According to LAK ΔSCF on r2SCAN geometries, the O atom (of those within 4 Å) whose 1s level changes most at an O vacancy (charge +2) in amorphous InGaZnO4 (cooled at 3 K/ps) (remark: not checked against measurements; a learned potential made the glass; without the cell's charged background, about 0.2 eV higher per unit of positive charge; some sites aren't minima in HSE06; some sites include a lasting rearrangement of the glass) has a mean O 1s core-level binding-energy shift over the 3 sites bonded to 1 In, 1 Ga and 1 Zn (relative to the O mean in the defect-free film) of -0.06 eV and a mean O 1s core-level binding-energy shift over the 3 sites bonded to 1 In, 1 Ga and 2 Zn (relative to the O mean in the defect-free film) of 0.43 eV. According to HSE06-D3(BJ)//r2SCAN+rVV10, the reaction Mg* + 2 F* + Sn(acac)2(g) → Mg vacancy + MgF(acac)(g) + SnF(acac)(g) at a top Mg atom (originally bonded to 5 F) on (110) surface of MgF$_{2}$ (1.58 nm² cell) (remark: r2SCAN+rVV10 missed its lab check on which materials etch) has a ΔE$_{overall}$ per atom removed of 4.82 eV. At the TASK level, missing O atom with H added, near the boundary of amorphous HfO$_{2}$ on amorphous In$_{2}$O$_{3}$ (0.6 Å into the amorphous In2O3 from interface 1) (remark: one site in one model; a metastable level in HSE06; the glass itself may hold the carrier; the passivant doesn't stay bonded at the defect; the same calculation in HSE06 missed its lab check) shows a +2/+1 CTL referenced to the VBM of amorphous In$_{2}$O$_{3}$ of 0.99 eV. According to optB88-vdW//rev-vdW-DF2, CH$_{3}$NH$_{2}$/δ-Ni$_{2}$Si(100) (Ni-terminated, axes b < a < c) (remark: the same calculation in rev-vdW-DF2 missed its lab check) has a chemisorption or physisorption energy (negative if bound) of -1.44 eV and a ΔE$_{form}$ with CH$_{4}$, NH$_{3}$ and H$_{2}$ gases as the energy reference of -0.42 eV. According to PBEsol ΔSCF on r2SCAN+rVV10 geometries, a C atom (bonded to 2 H, C and Ru, and to 3 Mo of the surface) of intact adsorbed (2,4-dimethylpentadienyl)(ethylcyclopentadienyl)ruthenium on adsorbate-free Mo(110) (coverage 0.89 per nm²) (remark: not checked against measurements; partly dissociated, with a bond stretched by over 18%) has a core-level C 1s binding-energy shift (relative to C bonded to 2 H, C and Ru in gaseous Ru(EtCp)(dmpd), after adding the adsorbate-free surface's work function) of 0.63 eV. According to B2GP-PLYP-D3(BJ)//ωB97X-D3(BJ), the Ni(CO)⁺ + C$_{2}$H$_{4}$ + 2e⁻ channel in electron ionization of gas-phase Ni(C$_{2}$H$_{4}$)(CO) (remark: not checked against measurements) has a 0 K thermochemical limit for the reaction of 10.46 eV. At the ωB97M-V//ωB97X-D3(BJ) level, the gas-phase dissociation GeH2MeCl⁺ → GeH2Cl⁺ + CH3 (remark: not checked against measurements) shows a dissociation energy D_0 of 1.11 eV. According to GGA-PBEsol, W$_{3}$CoB$_{3}$ in Cmcm, #63 (r2SCAN structure, axes a < b < c) has a Fermi velocity averaged over the Fermi surface of 3.46 ×10⁵ m/s. According to ωB97M-V//ωB97X-D3(BJ), the gas-phase dissociation nPrSH → nPr + SH (parent molecule: 1-propanethiol) (remark: not checked against measurements) has a bond dissociation energy at 0 K of 3.15 eV. According to transition-state theory on r2SCAN+rVV10, the reaction (O)2Sn(NMe2)2* + H2O → (O)2Sn(NMe2)(OH)* + HNMe2 (co-reactant's ligand exchange; following O-H* + Sn(NMe2)4 → O-Sn(NMe2)3* + HNMe2 and then O-H* + O-Sn(NMe2)3* → (O)2Sn(NMe2)2* + HNMe2; the grafted Sn is bonded to two O of the surface) on hydroxylated (110) face of rutile SnO$_{2}$ with 4.7 terminal OH and 4.7 bridging OH per nm² (1.29 nm² cell) (remark: this method missed its lab check on barriers; a lower path may exist; sensitive to the slab's thickness; the products lie above the transition state; the starting fragment isn't quite the equation's) has a log₁₀ of the first-order rate constant for reaction from the adsorbed state, in s⁻¹, at 400 °C of 9.4. According to scalar-relativistic PBE0, the Rb–I pair (neutral atoms, isolated) (lowest electronic state found, relative to the separate atoms) (remark: not checked against measurements) has an E$_{int}$ at R = 0.7 Å of 990.4 eV, an E$_{int}$ at R = 0.8 Å of 603.2 eV, an E$_{int}$ at R = 0.9 Å of 383.1 eV, an E$_{int}$ at R = 1 Å of 254.7 eV, an E$_{int}$ at R = 1.1 Å of 175.1 eV and an E$_{int}$ at R = 1.2 Å of 122.7 eV. According to harmonic transition-state theory on rev-vdW-DF2, the reaction cyclo[CH2CH2CH2CHCH]* → cyclo[CH2CH2CHCHCH]* + H* on Al-terminated γ-TiAl(110) (remark: this method missed its lab check on barriers) has a log10 of the forward rate constant in s⁻¹ at 200 °C of 1.7, a log10 of the forward rate constant in s⁻¹ at 300 °C of 3.5, a log10 of the forward rate constant in s⁻¹ at 400 °C of 4.8, a log10 of the site-normalized backward rate constant in s⁻¹ at unit coverages, 300 °C of 2.9 and a log10 of the reaction probability per incident gas molecule at 300 °C of -8.3.